Computed values

| formula | case | theory | remark | average length of the stretching bonds [Å] |
|---|---|---|---|---|
| α-cristobalite SiO2(101) with 4.9 single silanols per nm² | band of the symmetric C-H stretch of CH2 bonded to C and O (the lower in wavenumber of 2 such; one mode per cell) at the reacting site after the step O-HfCl3* + glycol → O-HfCl2(OCH2CH2OH)* + HCl (earlier: HfCl4 binds at O-H and loses Cl as HCl), 1.6 nm² cell | rev-vdW-DF2 | the product may have lower forms | 1.107 |